r2SCAN predicts that a MgCuAs(110) slab (No. 120) (remark: perhaps lowered by a distortion) has a γ_surf of 0.7 J m-2. r2SCAN predicts that an AlSi3C3N(100) slab (No. 25) (remark: may be polar) has a γ_surf of 3.1 J m-2. r2SCAN gives PbThMo10Re2Se6S10 (P-1) a formation energy from the elements of -0.9 eV per atom. r2SCAN gives Rb2GaAlSn4 (P21) a modulus of rigidity of 28 GPa and an E-modulus of 67 GPa. r2SCAN predicts that a ZnAlNOF6(101) slab (No. 62) has a γ_surf of 0.5 J m-2. HSE06 with spin-orbit coupling predicts that BiZn(OH)Te2·5H2O (Cm) has a fraction of the CBM spin texture along a single axis (HSE06) of 57 %, a CBM spin splitting (HSE06) of 81 meV, an energy gap E_g from the HSE06 hybrid functional with spin–orbit interaction of 0.70 eV, a HSE06 spin-splitting energy ΔE at the VBM of 184 meV, a CBM k-linear spin-splitting strength (HSE06+SOC) of 1.35 eV Å and an overall uniaxial spin fraction at the conduction band minimum in HSE06 of 57 %. r2SCAN+rVV10 predicts that SrSe3 (No. 138) has a formation energy from the elements of -1.1 eV per atom. r2SCAN+rVV10 gives Zn4Al2Te5 (No. 141) a calculated density of 5.05 g/cm^3, a signed distance to the hull of all other phases (positive above) of 78 meV/atom and an E_coh per atom of 2.83 eV per atom. r2SCAN predicts that Ba3(AsO4)2 (No. 166) has a modulus of rigidity of 36 GPa and an E-modulus of 94 GPa. PBEsol gives Fe5Co5Al6Si4 (I-4) a computed E_gap of 0.0 eV. r2SCAN+rVV10 predicts that KNaSn2Sb2 (No. 156) has a modulus of rigidity of 16 GPa and an E-modulus of 40 GPa. HSE06, with r2SCAN's spin-orbit correction gives KNaSb2O6 (No. 148) (wavelength: 248, thickness: 2000, diameter: 50, bias: 3, gap: HSE06, bands: semilocal) a computed photodiode E_g of 4.67 eV. r2SCAN+rVV10 gives Cu3In (No. 221) a V/N of 14 Å3/atom. r2SCAN gives a V3W6Mo2(51-2) slab (No. 12) a WF of 4.2 eV. HSE06 gives InSbS (Pnma) a computed direct band gap of 1.85 eV. r2SCAN+rVV10 gives Mg4BeSe5 (No. 82) a bulk modulus K of 56 GPa. r2SCAN gives the (111) surface of D03 Ta3W (Fm-3m) a WF of 3.9 eV. r2SCAN+U gives MgMnGe2O6 (No. 146) (temperature: 300) a four-phonon contribution to the total scattering rate of heat-carrying phonons at 300 K (BTE, r2SCAN+U) of 3.9 % and a Λ_50 (r2SCAN+U phonon BTE, 300 K) of 73.8 nm. HSE06+D3 gives MgGe4S2 (No. 166) a formation energy from the elements of -0.6 eV per atom. r2SCAN predicts that Sr2SiO4 (No. 33) has a modulus of rigidity of 49 GPa and an E-modulus of 125 GPa. r2SCAN+U gives ZnMnTi2O6 (R3) a modulus of rigidity of 79 GPa and an E-modulus of 207 GPa. r2SCAN+rVV10 gives AgMn2InSe4 (I-4) a computed E_gap of 1.2 eV. HSE06 gives Li2Zn3Ge3O4N4 (No. 81) a net spin moment of 0.0 μB/atom. r2SCAN predicts that Li16Cu5Ge5Te3 (No. 160) (wavelength: 633, thickness: 10) has a minimum plasma energy over polarizations of 0.25 eV, a second-largest principal plasma energy ħω_p as a fraction of the largest of 1, an optical transmission window width above the lowest-energy plasmon of 0.24 eV, a reflectivity at 633 nm of 37 %, a localised surface plasmon Q factor (−ε_1/ε_2) for 633 nm light of 0.60 and a L* colour parameter of 42.